Simulation summary

C4H17MnN3O10S (#2)
functional: r2SCAN+U+rVV10
Vzz(S): 0.87 ×10²¹ V/m²
(Vxx − Vyy)/Vzz at the S site: 0.54
magnitude of the S quadrupole coupling constant: 1.47 MHz
frequency of the uppermost S NQR line: 0.769 MHz

CaPd5Bi2 (#71)
functional: r2SCAN
Vzz(Ca): 2.94 ×10²¹ V/m²
(Vxx − Vyy)/Vzz at the Ca site: 0.52
magnitude of the Ca quadrupole coupling constant: 2.90 MHz
frequency of the uppermost Ca NQR line: 0.603 MHz
Vzz(Bi): -51.8 ×10²¹ V/m²
(Vxx − Vyy)/Vzz at the Bi site: 0.32

Ga3AlP4 (I-42m)
functional: r2SCAN
Vzz(Al): 0.007 ×10²¹ V/m²
(Vxx − Vyy)/Vzz at the Al site: 0.00
magnitude of the Al quadrupole coupling constant: 0.026 MHz
frequency of the uppermost Al NQR line: 0.008 MHz
Vzz(P): -2.15 ×10²¹ V/m²
(Vxx − Vyy)/Vzz at the P site: 0.02

Na2Ba2BiSb (#187)
functional: r2SCAN+rVV10
Vzz(Ba): 0.75 ×10²¹ V/m²
(Vxx − Vyy)/Vzz at the Ba site: 0.00
magnitude of the Ba quadrupole coupling constant: 4.27 MHz
frequency of the uppermost Ba NQR line: 2.13 MHz
Vzz(Bi): 4.46 ×10²¹ V/m²
(Vxx − Vyy)/Vzz at the Bi site: 0.00

BaPt2Al2 (#14)
functional: r2SCAN
Vzz(Ba): 9.21 ×10²¹ V/m²
(Vxx − Vyy)/Vzz at the Ba site: 0.95
magnitude of the Ba quadrupole coupling constant: 52.6 MHz
frequency of the uppermost Ba NQR line: 30.0 MHz

C5H4NO3PSn (P21/c)
functional: r2SCAN+rVV10
Vzz(N): -8.04 ×10²¹ V/m²
(Vxx − Vyy)/Vzz at the N site: 0.29
magnitude of the N quadrupole coupling constant: 3.98 MHz
frequency of the uppermost N NQR line: 3.27 MHz
Vzz(Sn): -23.8 ×10²¹ V/m²
(Vxx − Vyy)/Vzz at the Sn site: 0.08

BaMn2P2 (#139)
functional: r2SCAN
Vzz(Ba): -4.84 ×10²¹ V/m²
(Vxx − Vyy)/Vzz at the Ba site: 0.00
magnitude of the Ba quadrupole coupling constant: 27.6 MHz
frequency of the uppermost Ba NQR line: 13.8 MHz
Vzz(Mn): 2.88 ×10²¹ V/m²
(Vxx − Vyy)/Vzz at the Mn site: 0.00

FrGdZnPo3 (Cmcm)
functional: r2SCAN+rVV10
Vzz(Zn): -2.40 ×10²¹ V/m²
(Vxx − Vyy)/Vzz at the Zn site: 0.57
magnitude of the Zn quadrupole coupling constant: 7.08 MHz
frequency of the uppermost Zn NQR line: 2.01 MHz

KLiNbBr6 (#15)
functional: r2SCAN+rVV10
Vzz(K): -0.44 ×10²¹ V/m²
(Vxx − Vyy)/Vzz at the K site: 0.71
magnitude of the K quadrupole coupling constant: 0.641 MHz
frequency of the uppermost K NQR line: 0.347 MHz
Vzz(Li): 0.011 ×10²¹ V/m²
(Vxx − Vyy)/Vzz at the Li site: 0.75

Pr2MoTe4O14 (#2)
functional: r2SCAN
Vzz(Mo): 2.74 ×10²¹ V/m²
(Vxx − Vyy)/Vzz at the Mo site: 0.52
magnitude of the Mo quadrupole coupling constant: 1.46 MHz
frequency of the uppermost Mo NQR line: 0.418 MHz

CaMgSn (P4/nmm)
functional: r2SCAN
Vzz(Ca): 0.69 ×10²¹ V/m²
(Vxx − Vyy)/Vzz at the Ca site: 0.00
magnitude of the Ca quadrupole coupling constant: 0.685 MHz
frequency of the uppermost Ca NQR line: 0.147 MHz
Vzz(Mg): -0.28 ×10²¹ V/m²
(Vxx − Vyy)/Vzz at the Mg site: 0.00

Sn2SeS (#26)
functional: r2SCAN+rVV10
Vzz(Se): -6.80 ×10²¹ V/m²
(Vxx − Vyy)/Vzz at the Se site: 0.34
Vzz(S): -4.69 ×10²¹ V/m²
(Vxx − Vyy)/Vzz at the S site: 0.16
magnitude of the S quadrupole coupling constant: 7.87 MHz
frequency of the uppermost S NQR line: 3.95 MHz

Rh3PdGa4 (Pmmm)
functional: r2SCAN
Vzz(Pd): 2.68 ×10²¹ V/m²
(Vxx − Vyy)/Vzz at the Pd site: 0.02
magnitude of the Pd quadrupole coupling constant: 42.8 MHz
frequency of the uppermost Pd NQR line: 12.8 MHz

Sr2Ca2Pd3 (#12)
functional: r2SCAN
Vzz(Sr): 4.90 ×10²¹ V/m²
(Vxx − Vyy)/Vzz at the Sr site: 0.30
magnitude of the Sr quadrupole coupling constant: 36.1 MHz
frequency of the uppermost Sr NQR line: 5.97 MHz
Vzz(Ca): -3.06 ×10²¹ V/m²
(Vxx − Vyy)/Vzz at the Ca site: 0.25

VPd5Zn4 (P4/mmm)
functional: r2SCAN
Vzz(V): 2.85 ×10²¹ V/m²
(Vxx − Vyy)/Vzz at the V site: 0.09
magnitude of the V quadrupole coupling constant: 3.58 MHz
frequency of the uppermost V NQR line: 0.767 MHz

Hg2IBr (#107)
functional: r2SCAN+rVV10
Vzz(I): 40.3 ×10²¹ V/m²
(Vxx − Vyy)/Vzz at the I site: 0.00
magnitude of the I quadrupole coupling constant: 670 MHz
frequency of the uppermost I NQR line: 201 MHz
Vzz(Br): 29.2 ×10²¹ V/m²
(Vxx − Vyy)/Vzz at the Br site: 0.00

Sc2NiSi2 (#12)
functional: r2SCAN
Vzz(Ni): 2.22 ×10²¹ V/m²
(Vxx − Vyy)/Vzz at the Ni site: 0.73
magnitude of the Ni quadrupole coupling constant: 8.68 MHz
frequency of the uppermost Ni NQR line: 4.71 MHz

La8Sn2Ge (#12)
functional: r2SCAN
Vzz(Sn): -5.41 ×10²¹ V/m²
(Vxx − Vyy)/Vzz at the Sn site: 0.78
Vzz(Ge): 2.43 ×10²¹ V/m²
(Vxx − Vyy)/Vzz at the Ge site: 0.27
magnitude of the Ge quadrupole coupling constant: 11.5 MHz
frequency of the uppermost Ge NQR line: 1.91 MHz

La6Sb3Se2S (#12)
functional: r2SCAN+rVV10
Vzz(Se): -2.44 ×10²¹ V/m²
(Vxx − Vyy)/Vzz at the Se site: 0.16
Vzz(S): -1.04 ×10²¹ V/m²
(Vxx − Vyy)/Vzz at the S site: 0.44
magnitude of the S quadrupole coupling constant: 1.74 MHz
frequency of the uppermost S NQR line: 0.898 MHz

Sr3Y3MgTe8 (#166)
functional: r2SCAN+rVV10
Vzz(Mg): -0.04 ×10²¹ V/m²
(Vxx − Vyy)/Vzz at the Mg site: 0.00
magnitude of the Mg quadrupole coupling constant: 0.201 MHz
frequency of the uppermost Mg NQR line: 0.060 MHz

Gd3PdAl3Ge2 (#189)
functional: r2SCAN
Vzz(Gd): -2.81 ×10²¹ V/m²
(Vxx − Vyy)/Vzz at the Gd site: 0.02
magnitude of the Gd quadrupole coupling constant: 86.4 MHz
frequency of the uppermost Gd NQR line: 43.2 MHz
Vzz(Pd): 0.16 ×10²¹ V/m²
(Vxx − Vyy)/Vzz at the Pd site: 0.67

YPd4Ge (Pmma)
functional: r2SCAN
Vzz(Y): 2.93 ×10²¹ V/m²
(Vxx − Vyy)/Vzz at the Y site: 0.13
Vzz(Ge): -2.78 ×10²¹ V/m²
(Vxx − Vyy)/Vzz at the Ge site: 0.20
magnitude of the Ge quadrupole coupling constant: 13.2 MHz
frequency of the uppermost Ge NQR line: 2.19 MHz

VW2Mn5B2 (#127)
functional: r2SCAN
Vzz(B): -0.36 ×10²¹ V/m²
(Vxx − Vyy)/Vzz at the B site: 0.42
magnitude of the B quadrupole coupling constant: 0.352 MHz
frequency of the uppermost B NQR line: 0.181 MHz

Ba4SrBi3O12 (#12)
functional: r2SCAN
Vzz(Sr): -4.27 ×10²¹ V/m²
(Vxx − Vyy)/Vzz at the Sr site: 0.84
magnitude of the Sr quadrupole coupling constant: 31.5 MHz
frequency of the uppermost Sr NQR line: 4.93 MHz